Simulation summary

PBEsol on HSE06 geometries run on monoclinic hafnium oxide, H_i-Nb_Hf complex, charge -1, spin 1/2, about C1 symmetry, nucleus: Hf with 7 O at 2.07 to 2.26 Å, 3.5 Å from the atom with the most spin (remark: hardly checked against measurements for such a metal; the isotropic part lacks core polarization) finished: isotropic ¹⁷⁷Hf hyperfine coupling a = 9.98 MHz, axial ¹⁷⁷Hf hyperfine coupling b (A∥ = a + 2b) = -0.20 MHz